Calculated properties

DyFePd4 (space group P-6m2) by PET-OMat-S (machine-learned potential) → lowest optical phonon at the zone centre (negative if imaginary) -47.20 cm⁻¹
In4V2O7 (space group P-3m1) by GGA-PBE → lowest optical phonon at the zone centre (negative if imaginary) -26.22 cm⁻¹
ordered PtGe0.125Si0.875 (space group Cm) by SevenNet-0 (machine-learned potential) → lowest optical phonon at the zone centre (negative if imaginary) -27.74 cm⁻¹
GeTiO3 (space group Pm-3m) by vdW-DF-cx → lowest optical phonon at the zone centre (negative if imaginary) -234.9 cm⁻¹